When v(N)^× (next to 5 Hf and 1 Zr) in ordered Hf1.5Zr0.5N (C2/m) (36-site supercell, all Δμ = 0 relative to the elemental phases) is calculated with DFT (PBEsol), the energy of formation is 4.01 eV.